Computed values

ensemble Monte Carlo (on r2SCAN's valleys corrected by HSE06) gives GaMg$_2$AgS$_4$ in I-42m a mean velocity of electrons over their first 50 nm at 100 kV/cm of 1.69 10⁷ cm/s and a drift velocity of electrons at 100 kV/cm of 1.80 10⁷ cm/s.

G0W0 from r2SCAN predicts that melilite-type ZnBa$_2$Ge$_2$O$_7$ has a computed least direct gap by G0W0, before the exciton of 6.13 eV.

r2SCAN+rVV10 predicts that ZnCuKTe$_2$ in I-4m2 has a density of 5.30 g/cm³, an energy above competing phases of 32 meV/atom and a cohesive energy of 2.97 eV/atom. When ZnCuKTe2 (tetragonal, I4/mmm) is measured, the density is 5.172 g/cm³ (X-ray density).

r2SCAN gives ZrAgKTe$_3$ in Cmcm a bulk modulus of 27 GPa.

r2SCAN predicts that scheelite-type neodymium arsenate has a formation energy of -2.57 eV per atom.

r2SCAN+U predicts that Ga$_2$Mg$_3$Se$_6$ in R3 has a bulk modulus of 36 GPa.

r2SCAN+U predicts that perovskite neodymium manganite (remark: 4f moments left out) has a net magnetic moment of 0.80 μB per atom.

vdW-DF-cx predicts that Y$_3$Te$_4$ in R3m has a net magnetic moment of 0.00 μB per atom.

r2SCAN gives BeNa$_2$SiO$_4$ in P2$_1$/c a shear modulus of 56 GPa and a Young's modulus of 140 GPa.

r2SCAN with independent particles and HSE06's gap predicts that AuSeO3 in P-1 has a spread of the onset of absorption between polarisations of 0.14 eV, an electronic permittivity by independent particles of 4.56, a limiting solar efficiency of a film 500 nm thick of 6.5 % and an absorption coefficient at 589 nm of 0.00 per μm.

derived from AMSET without the carriers' screening of phonons (r2SCAN's bands fitted to HSE06's, with spin-orbit coupling), and from the phonons' Boltzmann equation (r2SCAN) predicts that AlHg$_2$CuS$_4$ in I-4 has a peak figure of merit with holes at 600 K for the lattice scaled from 300 K of 1.097.

r2SCANh gives BABF (BaAl(BO$_3$)F$_2$) in P-62c (remark: without LO-TO splitting) a highest zone-center phonon frequency of 1304 cm⁻¹.